{"compound": "Ir(hfac)(CO)2 adsorbed on Ir(211)", "system": "hfac: hexafluoroacetylacetonate", "method": "rev-vdW-DF2", "remark": "some starts fell apart, so it may be short-lived", "shortest bond from adsorbate Ir to surface Ir [Å]": 2.71, "shortest bond from adsorbate C to surface Ir [Å]": 2.00, "shortest bond from adsorbate O to surface Ir [Å]": 1.99, "longest Ir-C bond length within the adsorbate [Å]": 2.09, "longest C-O bond length within the adsorbate [Å]": 1.35, "longest C-C bond length within the adsorbate [Å]": 1.56}